formula, space group, system, method, result
RbNiFeF6, P312, -, r²SCAN+U, F 2p electron count per atom (filled states) 5.7; band center ε_2p − E_VBM of occupied F states -2.65 eV
Sr4NpN5, I4, -, r²SCAN, atomic volume 17.4 Å³/atom
Ag2SiTe3, Imm2, -, r²SCAN+rVV10, atomic volume 29.9 Å³/atom
PdTiSe2, C2/m, -, r²SCAN+rVV10, electric field gradient V_zz at Ti 2.53 ×10²¹ V/m²; quadrupole asymmetry parameter for titanium 0.18; size of the Ti NMR quadrupolar coupling C_Q 15.1 MHz; highest NQR transition frequency for Ti 3.23 MHz
Cs3Ag3Sb2, R-3m, Mössbauer hyperfine parameters of 121Sb, r²SCAN+rVV10, Sb Mössbauer isomer shift with respect to InSb 0.86 mm/s; quadrupolar coupling constant at the Sb nucleus -2.20 mm/s; electric field gradient V_zz at Sb 5.02 ×10²¹ V/m²; quadrupole asymmetry parameter for antimony 0.00
MgZr(BO3)2, R-3, -, r²SCAN, Zr 4d electron count per atom (filled states) 1.7; band center ε_4d − E_VBM of occupied Zr states -3.53 eV; B 2p electron count per atom (filled states) 1.0; band center ε_2p − E_VBM of occupied B states -4.41 eV; O 2p electron count per atom (filled states) 5.0; band center ε_2p − E_VBM of occupied O states -2.64 eV
In(TeO3)Cl, P21/c, -, r²SCAN+rVV10, average Bader charge of In 1.98 e; average Bader charge of Te 2.43 e; average Bader charge of Cl -0.66 e; average Bader charge of O -1.25 e
Na3TiV2Te6, C2/m, -, r²SCAN+rVV10, μ_0M_s 0.19 T; spin polarisation P(E_F) 89 %
Y5Ru2Sb, I4/mcm, Mössbauer hyperfine parameters of 99Ru, r²SCAN, chemical isomer shift of Ru relative to ruthenium metal 0.18 mm/s; quadrupolar coupling constant at the Ru nucleus -0.50 mm/s; electric field gradient V_zz at Ru -6.40 ×10²¹ V/m²; quadrupole asymmetry parameter for ruthenium 0.62
Ca2MgPtO6, C2/m, -, r²SCAN, size of the Mg NMR quadrupolar coupling C_Q 1.21 MHz; highest NQR transition frequency for Mg 0.359 MHz
ScAu2Al, Fm-3m, -, r²SCAN, shear modulus 22.4 GPa; Young modulus 63.5 GPa; Poisson's ratio (μ) 0.42; calculated density 11 g/cm³; bulk modulus under hydrostatic loading 129 GPa; Ranganathan–Ostoja-Starzewski anisotropy index 0.51
BaSrTa2O7, Immm, -, r²SCAN shifted to the HSE06 gap, "threshold energy for direct absorption of 1 per micrometer 4.80 eV; theoretical offset of the absorption onset above the band gap 1.05 eV; threshold energy for direct absorption of 10 per micrometer 5.03 eV; linear absorption coefficient (direct transitions, 589 nm) 0.00 per μm; limiting efficiency of a 0.5-micrometre-thick solar cell based on the direct absorption spectrum 0.0 %"
ordered Cd0.875Zn0.125Te, F-43m, -, GW (G0W0 from r²SCAN), theoretical VBM–CBM gap 1.80 eV
Na2FeO3, P-1, -, r²SCAN+U, energy above the hull (EAH) 20 meV/atom; calculated density 3.84 g/cm³
Ac2HgOsO8, C2/m, -, r²SCAN, energy offset between the first and second valence bands 0.06 eV
Nb5Ir4Ga, P4/mmm, -, r²SCAN, Ga 4p electron count per atom (filled states) 2.3; occupied Ga 4p band centre relative to E_F -3.23 eV
SrAg2Ta2O7, Immm, -, r²SCAN, energy above the hull (EAH) 56 meV/atom; E_coh per atom 6.06 eV atom⁻¹; calculated density 7.75 g/cm³; formation enthalpy with spin-orbit coupling -2.449 eV atom⁻¹
Sr5Si2Sb, I4/mcm, -, r²SCAN, Bader volume averaged over Sr sites 23.2 Å3; Bader volume averaged over Si sites 41.8 Å3; Bader volume averaged over Sb sites 59.6 Å3
Ca2Zn3Al, Fmmm, -, r²SCAN, hyperbolic bandwidth 0.00 eV; avg. Im ε_inter for λ from 800 to 2500 nm 31
ordered Ca3BiAs0.5P0.5, P21/c, -, r²SCAN+SOC, spin splitting of the valence band 0.00 meV; coefficient α of the SOC-induced valence-band spin splitting 0.00 eV Å; SOC-induced conduction-band spin splitting 0.00 meV; linear spin-splitting coefficient of the conduction band 0.00 eV Å
Sr4Zn3F14, P-62m, -, GW (G0W0 from r²SCAN), theoretical VBM–CBM gap 9.40 eV
Bi2Ge2S5, P-3m1, -, HSE, theoretical VBM–CBM gap 0.98 eV
double perovskite Sr2CoUO6, -, -, r²SCAN+U, magnitude of m_s(Co) with SOC 2.61 μB
Rb2LiPa2Se6, C2/m, -, r²SCAN+rVV10, magnitude of m_s(Pa) with SOC 0.41 μB; net spin magnetic moment including spin–orbit interaction 0.89 μB per formula unit
Sr2Ca3Ga2, C2/m, -, r²SCAN, Drude plasma frequency 2.73 eV; √⟨v_F²⟩ 3.45 ×10⁵ m/s; product of resistivity and mean free path 27.2 ×10⁻¹⁶ Ω m²; smallest intraband plasma frequency 1.28 eV; largest intraband plasma frequency 3.83 eV; ρλ product along the best axis 15.9 ×10⁻¹⁶ Ω m²
platinum digermanide (PtGe2), P-1, -, r²SCAN, B_0 111 GPa
Ca2GeS4, P21, -, r²SCAN, hole effective mass along the b axis 0.61 m₀; m_h at 18° to the (100) plane normal 4.4 m₀; m_h at 18° to [001] 6.4 m₀
Pd5AgGa, P4/mmm, -, r²SCAN, NN Pd–Ga separation 2.49 Å; NN Pd–Ag separation 2.82 Å; first-neighbor distance r(Pd–Pd) 2.82 Å
Sc5Ru4Ge, P4/mmm, -, r²SCAN, bare intraband plasma frequency ħω_p 5.58 eV; lowest principal unscreened plasma frequency 3.43 eV; lowest bulk plasmon energy 12.75 eV; absorptance averaged over the solar spectrum in the opaque limit 42 %; T_lum (film thickness 10 nm) 29 %; hyperbolic bandwidth 0.11 eV
HfTa(AsO4)3, R3c, -, HSE, theoretical VBM–CBM gap 5.76 eV
Fr2Pu3O8(TeO3)2, P-1, -, r²SCAN+U, μ_0M_s 0.17 T
Y2Pd3, Cmce, -, r²SCAN, formation energy from the elements -0.82 eV atom⁻¹